Calculated properties

Crystal  Symmetry  Case  Method  Result
Zr$_2$PdAuGa$_2$  #156  P3m1 ordering, 25% unlike pairs  GGA-PBEsol  theoretical band gap 0.00 eV
SrBr$_2$  #166  -  BEEF-vdW  bulk modulus 12 GPa